crystal; symmetry; case; observed; functional; result
Rb3As2Cl9; P63/mmc, No. 194; -; -; r2SCAN; average volume per atom 28.8 Å³/atom
La32RuBi15Sb16; Pm-3m; -; -; r2SCAN+rVV10; calculated energy gap 0.00 eV
TiSmO2N; Pc, No. 7; -; -; r2SCANh; average volume per atom 11.8 Å³/atom
MgSc4Al6O16; P2/c; -; -; r2SCAN; average volume per atom 11.2 Å³/atom
ordered Mg0.2Cd0.2Zn0.6O(010) surface; P21/c, No. 14; -; -; r2SCAN; surface energy γ 0.78 J m-2
WTeSe; P63mc; -; -; r2SCAN+rVV10; enthalpy of formation -0.31 eV/atom
Bi2MgO6; P-31m; -; Bi2MgO6 (trirutile, P42/mnm): band gap 1.61 eV; HSE06; calculated energy gap 2.77 eV
CsSiF5; C2, No. 5; -; -; r2SCAN+rVV10; "ρ_calc 3.26 g/cm3; energy relative to competing phases 45 meV per atom; cohesive energy of the solid 4.84 eV/atom"
Ta3TiN4; P-6m2, No. 187; -; -; r2SCAN; "highest magnetic moment on any atom 0.11 μ_B; μ_0M_s 0.09 T; absolute value of the spin polarization at EF 37 %"
In3AgSb2Te2; P-4m2, No. 115; -; -; r2SCAN+rVV10; bulk modulus K 45 GPa
V6Ca10O25; P1, No. 1; -; -; HSE06; calculated direct band gap 3.50 eV
Al2Au2Ru; I4/mmm, No. 139; -; -; r2SCAN; total magnetic moment per atom 0.00 μ_B/atom
Ba3SrSn2RuO10; P4/nmm; (001) surface; -; r2SCAN; surface energy γ 0.51 J m-2
Fe4MnTe4; Pmm2, No. 25; -; -; r2SCAN; average volume per atom 23.5 Å³/atom
Ba4O7; I4/mmm, No. 139; -; -; r2SCAN; "ρ_calc 5.64 g/cm3; energy relative to competing phases 14 meV per atom; cohesive energy of the solid 4.74 eV/atom"
Ca2Hf3S8; Pbam; -; -; a learned potential, on slabs that it relaxed and DFT didn't; "area-weighted surface energy of the Wulff shape (MLIP-relaxed slabs, no DFT relaxation) 0.67 J m-2; relative area of the predominant {hkl} family on the equilibrium crystal shape (ECS), from MLIP-optimized slabs without DFT reoptimization 27 %; equilibrium morphology flatness from MLFF-optimised slabs without DFT re-optimisation 1.03; elongation of the equilibrium crystal shape from slabs relaxed with a machine-learned potential rather than DFT 1.01; sphericity of the equilibrium crystal shape from slabs relaxed with a machine-learning potential rather than DFT 0.89"